[r²SCAN] ScCrC2 in P63/mmc: volumetric mass density = 4.83 g cm⁻³, cohesive energy (E_coh) = 6.07 eV/atom, total DOS at the Fermi energy = 0.37 per eV per atom
[HSE] BaTaO2N in P31, No. 144: calculated electronic band gap = 2.61 eV [measured: BaTaO2N (Pm-3m): optical gap 1.9 eV (powder, optical absorption edge)]
[r²SCAN] Tl4HgI4Br2 in P4/mnc, No. 128: calculated electronic band gap = 1.71 eV
[r²SCAN+rVV10] LiBiSb2 in P4/mmm, No. 123: spectral width of the transparent region above the lowest plasmon frequency = 0.00 eV, width of the energy window where the principal components of Re ε differ in sign = 0.12 eV, C* = 0.00, CIELAB lightness = 97, colour coordinate a* = 0.00, CIE b* = 0.00
[r²SCAN] ScRh2In in P4/mmm, No. 123: formation energy = -0.85 eV/atom
[r²SCAN] Pb3Zn17S17 in P3m1, wavelength: 555, thickness: 200: minimum plasma energy over polarizations = 0.00 eV, principal plasma energy ratio ħω_p,mid/ħω_p,max = 1, reflectance (555 nm) = 19 %, LSPR quality factor −ε′/ε″ (λ = 555 nm) = 0.00, CIELAB lightness = 51, colour coordinate a* = 4
[HSE] K2SnTe5 in I4/mcm, No. 140: calculated electronic band gap = 1.04 eV
[GGA-PBE] CsCl-type RhBe: magnetization M = 0.00 μB/atom
[r²SCAN] Ac4Pt3 in I-43d, No. 220: mean atomic volume = 30.6 A^3/atom
[HSE] Mg6GeN2Se in P4/mmm: calculated electronic band gap = 0.55 eV
[r²SCAN] ZrAuGa in P-6m2, No. 187: r2SCAN resistivity of a square wire of width 8 nm at 300 K = 101.4 micro-ohm cm
[r²SCAN+rVV10 with independent particles and HSE06's gap, at 589 nm] GeS2 in P42/nmc, No. 137: birefringence Δn at 589 nm for a photon energy below the direct gap = 0.014, n at 589 nm (for ħω < direct E_g) = 2.54
[r²SCAN] CaPaPt4 in I4mm, No. 107: formation energy = -0.97 eV/atom
[GGA-PBE] Li2CuB in P-3m1: mean atomic volume = 12.8 A^3/atom
[r²SCAN, for the best-conducting or the mean polarisation] CaZrSe2 in R-3m: lowest plasmon energy (best-conducting or mean polarization) = 11.62 eV
[GGA-PBEsol] HoBiThO2 in I4mm, No. 107 (remark: 4f moments left out): magnetization M = 0.00 μB/atom
[r²SCAN+rVV10] ThSe2 in Pnma (remark: without LO-TO splitting): highest-frequency Γ mode without LO–TO splitting = 204 cm⁻¹
[DD-r²SCANH with spin-orbit coupling] AgZn2InTe4 in I-42m, No. 121: calculated electronic band gap = 1.43 eV
[r²SCAN] MgReC2 in R-3m: volumetric mass density = 9.31 g cm⁻³, cohesive energy (E_coh) = 5.71 eV/atom, total DOS at the Fermi energy = 0.414 per eV per atom
[r²SCAN] CsNbMoO6 in Cc, No. 9, spin-restricted: mean atomic volume = 15.9 A^3/atom
[r²SCAN+rVV10] RbTlSb2Te4 in R-3m, No. 166: lowest optical phonon frequency = 29 cm⁻¹, max. Gamma-point phonon frequency (incl. LO/TO splitting) = 162 cm⁻¹
[r²SCAN+rVV10] RuBi4I2 in I4/m: energy separation between the highest and second-highest valence bands at the VBM k-point = 0.64 eV, minimum CB to CB+1 separation ΔE_min around the CBM = 0.00 eV, smallest energy separation to the next band among states near the valence band maximum = 0.16 eV
[r²SCAN+rVV10] Rb2(IO3)(NO3) in Cm, No. 8: magnetization M = 0.00 μB/atom
[r²SCAN+rVV10] 2H-WTe2 in P63/mmc: formation energy = -0.08 eV/atom [measured: WTe2 (Pmn21): formation enthalpy -38 kJ/mol (single crystal, 298.15 K, fluorine combustion calorimetry)]